Q: What does PBE+D3(BJ) give for W2S3Se (R3m)?
A: The formation energy is -0.84 eV/atom.

Q: What does PET-OMat-S (machine-learned potential) give for TmNiAs (F-43m)?
A: The formation energy is -0.95 eV/atom.

Task: estimate the r2SCAN+rVV10 result for Ge₂InSbTe₅ (P3̄m1, trigonal) (P-3m1 order with 33% unlike pairs) (remark: doubtful: it includes the strain energy of another functional's geometry).
Answer: formation energy -0.14 eV/atom

Task: estimate the LDA result for MgZn2S3 (Cc).
Answer: formation energy -1.09 eV/atom

Task: estimate the GGA-PBEsol result for Sc2O2Se (I4/mmm) (remark: doubtful: it includes the strain energy of another functional's geometry).
Answer: formation energy -2.96 eV/atom

Task: estimate the LDA result for W3MoTe8 (Pm) (remark: doubtful: it includes the strain energy of another functional's geometry).
Answer: formation energy -0.15 eV/atom

Q: What does GGA-PBE give for Zr₄Se₃S (Pm3̄m, cubic)?
A: The formation energy is -1.08 eV/atom.

Task: estimate the WC result for ScGaMgO₄ (R3m, rhombohedral) (remark: doubtful: it includes the strain energy of another functional's geometry).
Answer: formation energy -2.82 eV/atom